First-principles data

Crystal; Space group; Case; Method; Remark; Defect formation energy [eV]
Ga5Al2P7; R3m, No. 160; neutral Li in an interstitial position (Li_i), 42-atom supercell, referenced to the pure elements; LDA; doubtful: it includes the strain energy of another functional's geometry; 0.40